Simulation summary

Compound  Case  Functional  Remark  Activation energy [eV]  E_b,rev referenced to the adsorbed products [eV]  Energetic span of the reaction path, desorption included (largest rise from any state to a later one) [eV]
amorphous SiO2 with 4.1×10¹⁴ OH/cm²  reaction O-H* + O-Zr(NEtMe)3* → (O)2Zr(NEtMe)2* + HNEtMe (later ligand exchange; following O-H* + Zr(NEtMe)4 → O-Zr(NEtMe)3* + HNEtMe; the grafted Zr is bonded to one O of the surface), 1.45 nm² cell  r²SCAN+rVV10  this method missed its lab check on barriers; may be largely strain; one patch of a glass that a learned potential made  0.20  0.95  0.72